According to r2SCAN+U, tetragonal LiMnF4 [I4_1md] has an energy gain of the most stable altermagnetic configuration over the lowest non-altermagnetic one of -7.2 meV per magnetic atom.
At the DFT-r2SCAN level, orthorhombic Sr3VO6 [Cmc2_1] shows an energy gain of the most stable altermagnetic configuration over the lowest non-altermagnetic one of -3.7 meV per magnetic atom.
At the r2SCAN+U level, monoclinic MnFe3O2(PO4)2 [C2] shows an energy gain of the most stable altermagnetic configuration over the lowest non-altermagnetic one of 1.2 meV per magnetic atom, an average AM spin splitting of 0.111 eV and a largest altermagnetic splitting between spin-up and spin-down bands of 0.43 eV.
According to r2SCAN+U, orthorhombic Cu4GeO6 [C222] has an energy gain of the most stable altermagnetic configuration over the lowest non-altermagnetic one of -8.4 meV per magnetic atom.
At the DFT-r2SCAN level, monoclinic BiRuO3F [Cc] shows an energy gain of the most stable altermagnetic configuration over the lowest non-altermagnetic one of -44.7 meV per magnetic atom.
At the r2SCAN+U level, Cu2O(SeO3) [P41] shows an energy gain of the most stable altermagnetic configuration over the lowest non-altermagnetic one of 1.1 meV per magnetic atom, an average AM spin splitting of 0.072 eV and a largest altermagnetic splitting between spin-up and spin-down bands of 0.30 eV.
At the DFT-r2SCAN level, tetragonal AlReO4 [I4_1md] shows an energy gain of the most stable altermagnetic configuration over the lowest non-altermagnetic one of -86.3 meV per magnetic atom.
At the r2SCAN+U level, monoclinic TiBO3 [C2/c] shows an energy gain of the most stable altermagnetic configuration over the lowest non-altermagnetic one of -8.0 meV per magnetic atom.
According to DFT-r2SCAN, tetragonal FeN [P4_2/mnm] has an energy gain of the most stable altermagnetic configuration over the lowest non-altermagnetic one of -113.8 meV per magnetic atom.
According to DFT-r2SCAN, monoclinic Ba(O2)3 [C2/c] has an energy gain of the most stable altermagnetic configuration over the lowest non-altermagnetic one of -2.1 meV per magnetic atom.
At the DFT-r2SCAN level, tetragonal LiFe2Ga4 [P4/mmm] shows an energy gain of the most stable altermagnetic configuration over the lowest non-altermagnetic one of -266.7 meV per magnetic atom.
At the r2SCAN+U level, MgMo2O4 [Fd-3m] shows an energy gain of the most stable altermagnetic configuration over the lowest non-altermagnetic one of -2.9 meV per magnetic atom.
At the r2SCAN+U level, LaCrO3 [Imma] shows an energy gain of the most stable altermagnetic configuration over the lowest non-altermagnetic one of 15.8 meV per magnetic atom.
According to r2SCAN+U+rVV10, tetragonal VI3 [P4_2/m] has an energy gain of the most stable altermagnetic configuration over the lowest non-altermagnetic one of -1.7 meV per magnetic atom.
At the DFT-r2SCAN level, tetragonal SrCoGe [I4_1md] shows an energy gain of the most stable altermagnetic configuration over the lowest non-altermagnetic one of -91.6 meV per magnetic atom.
At the DFT-r2SCAN level, orthorhombic Fe2SiO4 [Fddd] shows an energy gain of the most stable altermagnetic configuration over the lowest non-altermagnetic one of -12.6 meV per magnetic atom.
According to r2SCAN+U, Ni2PtO4 [P4122] has an energy gain of the most stable altermagnetic configuration over the lowest non-altermagnetic one of -12.2 meV per magnetic atom.
At the r2SCAN+U level, tetragonal MnTiO4 [I4_1md] shows an energy gain of the most stable altermagnetic configuration over the lowest non-altermagnetic one of -7.9 meV per magnetic atom.
According to DFT-r2SCAN, tetragonal Mn2NiCu5 [P4/mmm] has an energy gain of the most stable altermagnetic configuration over the lowest non-altermagnetic one of -3.6 meV per magnetic atom.
At the r2SCAN+U level, orthorhombic Na6NiO4 [Cmc2_1] shows an energy gain of the most stable altermagnetic configuration over the lowest non-altermagnetic one of 0.0 meV per magnetic atom.
At the r2SCAN+U level, orthorhombic Mn2TiO6 [Pnc2] shows an energy gain of the most stable altermagnetic configuration over the lowest non-altermagnetic one of -2.9 meV per magnetic atom.
At the r2SCAN+U level, CsCeMnCl7 [P42/mmc] shows an energy gain of the most stable altermagnetic configuration over the lowest non-altermagnetic one of -0.7 meV per magnetic atom.
According to r2SCAN+U, orthorhombic La3TiO6 [Cmc2_1] has an energy gain of the most stable altermagnetic configuration over the lowest non-altermagnetic one of -1.5 meV per magnetic atom.
According to r2SCAN+U+rVV10, orthorhombic MoNBr2 [Ama2] has an energy gain of the most stable altermagnetic configuration over the lowest non-altermagnetic one of -0.1 meV per magnetic atom.
At the r2SCAN+U level, monoclinic Cu2PtO4 [C2/m] shows an energy gain of the most stable altermagnetic configuration over the lowest non-altermagnetic one of -0.6 meV per magnetic atom.
According to DFT-r2SCAN, orthorhombic ThMn2Ni3 [Cmmm] has an energy gain of the most stable altermagnetic configuration over the lowest non-altermagnetic one of -26.3 meV per magnetic atom.
At the DFT-r2SCAN level, monoclinic RuO(PO4) [C2/c] shows an energy gain of the most stable altermagnetic configuration over the lowest non-altermagnetic one of -30.8 meV per magnetic atom.
At the DFT-r2SCAN level, tetragonal YCo4Al8 [I4/mmm] shows an energy gain of the most stable altermagnetic configuration over the lowest non-altermagnetic one of -6.5 meV per magnetic atom.
According to r2SCAN+U, monoclinic CuNi2O3 [C2/c] has an energy gain of the most stable altermagnetic configuration over the lowest non-altermagnetic one of -2.0 meV per magnetic atom.
At the r2SCAN+U level, CoRuO4 [I41md] shows an energy gain of the most stable altermagnetic configuration over the lowest non-altermagnetic one of -20.6 meV per magnetic atom.
According to DFT-r2SCAN, Fe2GeO5 [C2/c] has an energy gain of the most stable altermagnetic configuration over the lowest non-altermagnetic one of -22.0 meV per magnetic atom.
According to DFT-r2SCAN, cubic Y2Tc2O7 [Fd-3m] has an energy gain of the most stable altermagnetic configuration over the lowest non-altermagnetic one of -6.0 meV per magnetic atom.